crystal, space group, system, experiment, functional, remark, result
ordered Si2Sn0.5Ge0.5C, "Pm, no. 6", -, -, DFT (r2SCAN), doubtful, electron effective mass 0.32 mₑ
ordered In0.4Al0.6P, "Imm2, no. 44", -, -, DFT (PBEsol), -, unit-cell parameter a 3.977 Å; b 19.92 Å; lattice parameter c 5.620 Å; mass density 3.471 g cm⁻³; nearest-neighbor distance averaged over all atoms 2.395 Å; minimum interatomic distance 2.355 Å
spinel MgGa2O4, "Fd-3m, no. 227", "neutral Ga-on-Mg antisite (Ga_Mg), 28-atom cell, from the pure elements", -, DFT (PBEsol), doubtful: it includes the strain energy of another functional's geometry, E_f 3.70 eV
Nb2AsP, P1, "Ti substituting for Nb (site 2 of 4), 1 in 12", -, DFT (r2SCAN), -, theoretical energy separation between the highest filled and lowest empty states 0.000 eV
CuInO2, R3m, "(11-20) surface, 7.0 Å film", -, DFT (PBE), -, ionization energy 4.62 eV
NbReSi, P31m, "Ge substituting for Si (6-fold site), 1 in 9", -, LAK, -, density of states N(E) averaged over approximately EF ± 0.4 eV 0.425 states/eV per atom
TiNF, "I4_1md, no. 109", "Nb at the Ti position (Nb_Ti), 1 in 10", -, DFT (PBEsol), -, theoretical largest energy gap near the Fermi level 1.654 eV; theoretical energy separation between the highest filled and lowest empty states 0.000 eV
K2Sb2Al2O7, "P-3m1, no. 164", "Pb at the Sb position (Pb_Sb), 1 in 4", -, DFT (r2SCAN), -, unit-cell parameter a 5.683 Å; lattice parameter c 8.095 Å; mean dopant–neighbour distance over the 3 closest atoms 2.088 Å; volume change per atom 1.647 %
rock-salt NaF, -, -, "longitudinal speed of sound 5.66 km/s (rock salt, polycrystal), transverse speed of sound 3.33 km/s (cubic, single crystal, 298 K), Debye temperature 492 K (NaCl structure, from elastic constants, near 0 K)", vdW-DF-cx, -, vL (polycrystal) 5.500 km/s; transverse sound velocity vt of the polycrystalline aggregate 3.339 km/s; Debye temperature from elastic constants 466.8 K
TiN, "P6_3/mmc, no. 194", "O at the N position (O_N), 1 in 18", -, DFT (PBE), -, substitutional energy -1.87 eV
ordered InP0.25As0.5Sb0.25, "P3m1, no. 156", -, -, B3LYP, -, theoretical largest energy gap near the Fermi level 0.541 eV; theoretical energy separation between the highest filled and lowest empty states 0.541 eV
Li2TiWO6, "R3, no. 146", "neutral Li-on-Ti antisite (Li_Ti), 40-atom cell", -, DFT (PBE), -, max. displacement of host atoms 0.172 Å
(001) CoPtNi2Si4 surface, "P2_1/m, no. 11", 7.7 Å film, -, DFT (PBEsol), -, γ_surf 1.82 J/m2
ZnGa2S4, R-3m, "sheet, 1 layer", -, revPBE+D3(BJ), -, electron effective mass 0.21 mₑ
ordered InAs0.5Sb0.5, "Pmn2_1, no. 31", -, -, DFT (PBE), -, unit-cell parameter a 4.542 Å; b 9.099 Å; lattice parameter c 6.380 Å; mass density 5.370 g cm⁻³; nearest-neighbor distance averaged over all atoms 2.725 Å; mean interatomic distance between arsenic and its 4 nearest neighbouring atoms 2.704 Å
Bi3Se4, "R-3m, no. 166", "sheet, 1 layer", -, DFT-LDA, -, work function Φ 4.79 eV
(100) TlBiSSe surface, "C2/m, no. 12", 15.1 Å film, -, SevenNet-l3i5 (machine-learned potential), -, γ_surf 0.12 J/m2
(110) Ni2Cu3 surface, "I4/mmm, no. 139", 5.3 Å film, -, DFT (PBEsol), -, density of states N(E) averaged over approximately EF ± 0.2 eV 1.117 states/eV per atom; spin polarisation near the Fermi level -57.57 %; largest on-site spin moment 0.385 μB
LaZnSbS, P4/nmm, "Sr substituting for La, 1 in 8", -, DFT (r2SCAN), -, substitutional energy 1.44 eV
(11-20) YAlO3 surface, "R-3c, no. 167", 10.5 Å film, -, HSEsol, -, electron affinity χ 1.98 eV
PdNiGeSi, Pmn21, "(100) surface, 5.1 Å film", -, DFT (PBEsol), doubtful, density of states N(E) averaged over approximately EF ± 0.2 eV 0.429 states/eV per atom
(111) fcc Rh surface, -, 6.5 Å film, -, DFT (PBEsol), -, nearest-neighbor distance averaged over all atoms 2.628 Å; height difference between the highest and lowest nuclei in the film 4.253 Å; minimum interatomic distance 2.628 Å
pilsenite (Bi4Te3), R-3m, "(11-20) surface, 11.1 Å film", -, HSEsol, -, work function Φ 4.44 eV
(110) antifluorite Na2S surface, "Fm-3m, no. 225", 9.3 Å film, -, DFT (PBE), -, theoretical band gap 2.26 eV
Y2Ru3Ni, "R-3m, no. 166", -, -, DFT (PBEsol), -, density of states N(E) averaged over approximately EF ± 0.4 eV 0.865 states/eV per atom
La2NiSi3, "P-6m2, no. 187", -, -, DFT (PBE), -, density of states N(E) averaged over approximately EF ± 0.2 eV 0.730 states/eV per atom
Al4SiO8, "C2/m, no. 12", -, "Al4SiO8 (mullite, Pbam): band gap 7.7 eV (single crystal, electron energy loss)", DFT (PBE), -, theoretical direct band gap 4.525 eV
Si2C3, I-4m2, "B substituting for C (site 4 of 4), 8.33% B", -, DFT (PBE), -, unit-cell parameter a 2.986 Å; lattice parameter c 21.85 Å; mean dopant–neighbour distance over the 4 closest atoms 1.933 Å; volume change per atom 2.005 %
(001) ordered Hf0.5Ti0.5O2 surface, "P2_1, no. 4", 5.0 Å film, -, DFT (PBEsol), -, ionization energy 4.66 eV
LiAuSn, "P6_3/mmc, no. 194", "Cd at the Au position (Cd_Au), 25% Cd", -, DFT (PBE), -, density of states N(E) averaged over approximately EF ± 0.4 eV 0.299 states/eV per atom
ordered HgSe0.5S0.5, "P-4m2, no. 115", -, -, DFT-LDA, -, bulk modulus K 62 GPa
(010) ordered NiGe0.5Si0.5 surface, "Pmc2_1, no. 26", 17.2 Å film, -, DFT (PBE), -, nearest-neighbor distance averaged over all atoms 2.309 Å; height difference between the highest and lowest nuclei in the film 15.73 Å; minimum interatomic distance 2.232 Å